r2SCAN+rVV10 run on otherwise H-covered Ge(110), reaction SbCl3(g) → SbCl2* + Cl* (dissociative adsorption) at two bonded surface atoms (bare Ge and bare Ge), 1.36 nm² cell finished: interatomic distance of the newly created Sb-Ge bond in the reaction product = 2.72 angstrom, interatomic distance of the newly created Cl-Ge bond in the reaction product = 2.23 angstrom